Ni3Cu2Al3 (space group P-1) / HSE06 (remark: doubtful: it includes the strain energy of another functional's geometry) / formation energy: -0.41 eV per atom
Ta4Nb5 (space group P-3m1), (10-10) surface plane, 8.0 Å film / HSE06 / calculated band gap: 0.00 eV
ordered Mg0.4Cd0.3Hg0.3S0.2Se0.8 (space group Pm) / mBJ / electron effective mass: 0.18 electron masses
Hf3SnS8 (space group P2/m), freestanding sheet, 1 layer / HSE06+D3(BJ) / calculated band gap: 1.79 eV
Mg4Pt2PdAu (space group R-3m), (10-10) surface plane, 3.9 Å film / PET-OMat-S (machine-learned potential) / surface energy: 1.19 J/m²
ordered In0.5Al0.5P0.75As0.25 (space group R3m), S_As center (next to 3 Al and 1 In), 1 in 6 / r²SCAN / lattice constant a: 4.049 Å / lattice constant c: 79.79 Å / mean distance from the doped site to its 4 nearest neighbours: 2.529 Å / change in volume per atom: -0.260 %
Ca4Mg (space group I4/m), Mg_Ca[0] center, 25-atom cell, Ca-rich / LDA (remark: doubtful: it includes the strain energy of another functional's geometry) / formation energy: 0.30 eV
NaCl-type cadmium selenide, Hf_Cd center, 1 in 16 / HSE06 / calculated widest gap near the Fermi level: 0.403 eV / calculated gap between filled and empty levels: 0.000 eV; vs experiment: undoped CdSe (hexagonal, P63mc): band gap = 1.7 eV
ordered MoS0.5Se1.5 (space group Pmm2), Vac_Se[0] center (site 3 of 3), 48-atom cell / GW (G0W0@r²SCAN) / calculated widest gap near the Fermi level: 0.998 eV / calculated gap between filled and empty levels: 0.998 eV
Ga7Te10 (space group R32), Ni_Ga center (site 1 of 3), 1 in 14 / PBEsol / calculated widest gap near the Fermi level: 0.448 eV / calculated gap between filled and empty levels: 0.000 eV
Cd4Zn2S5Se (space group P3m1), Vac_Cd[0] center (site 4 of 4), 36-atom cell, from the pure elements / r²SCAN / formation energy: 4.18 eV
YInV2O8 (space group I-4m2), (100) surface plane, 3.5 Å film / PBEsol / ionization energy: 7.26 eV
Pt4In7Fe (space group Fd-3m), far pair / PBEsol / density of states within about 0.4 eV of the Fermi level: 0.500 states/eV per atom / net spin moment of the cell: 5.711 μB / largest spin moment on one atom: 3.094 μB
Th2Al2C3 (space group Pnnm), La_Th center, 1 in 8 / PBEsol / density of states within about 0.4 eV of the Fermi level: 0.251 states/eV per atom
Rh2Ga2Ge (space group P-3m1) / MACE-MPA-0 (machine-learned potential) (remark: without LO-TO splitting) / highest zone-center phonon: 217 cm⁻¹
ordered Hf0.5Zr1.5TiNi (space group I4mm) / PET-OMat-S (machine-learned potential) / transverse speed of sound in a polycrystal: 2.221 km/s / elastic Debye temperature: 283.3 K
NbPd7 (space group I4/mmm), (100) surface plane, 3.9 Å film / vdW-DF3-opt1 / work function: 5.19 eV
Y3Au2Ga (space group P4/mmm) / HISS / calculated band gap: 0.00 eV
PdAuSn6Sb2 (space group C2), (100) surface plane, 17.4 Å film / r²SCAN+SOC (remark: doubtful: the cells may differ in a second way, such as a distortion that only some of them made, so their differences needn't come from the stated change) / work function: 4.34 eV
Au5Ag4Zn (space group P4/mmm), (110) surface plane, 8.1 Å film / r²SCAN / surface energy: 1.04 J/m²
AgSO4 (silver(II) sulfate) (space group I-4), (100) surface plane, 11.7 Å film / r²SCAN / mean distance to the nearest neighbour: 1.596 Å / distance between the film's outermost nuclei: 10.56 Å / shortest distance between two atoms: 1.477 Å
AgInSn2 (space group P4/mmm) / r²SCAN+SOC / formation energy: 0.13 eV per atom
V8GaC4 (space group P-1), neutral V vacancy (site 1 of 4), 26-atom cell, from the pure elements / r²SCAN+SOC (remark: doubtful: it includes the strain energy of another functional's geometry) / formation energy: 3.66 eV
MnAuAg (space group I4mm) / PBEsol (remark: without LO-TO splitting) / highest zone-center phonon: 192 cm⁻¹
PtCu3Zn4 (space group Pmma), C_i[0] center, 32-atom cell / r²SCAN / density of states within about 0.4 eV of the Fermi level: 0.267 states/eV per atom
KZnB3O6 (space group P-1), Bi_Zn center, 1 in 4 / DD-RSH-CAM / calculated gap between filled and empty levels: 4.255 eV / net spin moment of the cell: 1 μB
Ag2CdSnTeS2Se (space group Cm) / LDA / volume: 25.9 Å³ per atom
ordered TaMo0.5W0.5S4 (space group Pmm2) / optPBE-vdW / formation energy: -1.07 eV per atom
Cu4MnSe4 (space group I-42m), (001) surface plane, 11.1 Å film / r²SCAN / surface energy: 0.65 J/m²
Sc3In2Al3N8 (space group P2/m), Sn substituting for Al (site 1 of 2), 1 in 6 / PET-OMat-S (machine-learned potential) / substitution energy: 3.74 eV
Mg6Rh2Pd (space group P-3m1) / PBEsol / lowest optical phonon at the zone centre (negative if imaginary): 80.91 cm⁻¹
YMoN3 (space group Ama2), (010) surface plane, 14.4 Å film / r²SCAN+SOC (remark: doubtful: it includes the strain energy of another functional's geometry) / surface energy: 1.04 J/m²